Calculated properties

* Sn_6/(2×1)-O/W(110) (θ_O = 0.5 ML, O at 3-fold hollow sites), lowest in energy among the heaped or upright isomers: r2SCAN+rVV10 shortest Sn-Sn distance in the cluster 2.83 Å, nearest-neighbour distance to surface O 2.18 Å, total Bader charge of the cluster 1.23 e, Hirshfeld-partitioned net spin moment on the supported cluster 0.0 μB, metal–support adhesion energy of the whole cluster, with the free cluster held in its adsorbed shape (positive if bound) 9.11 eV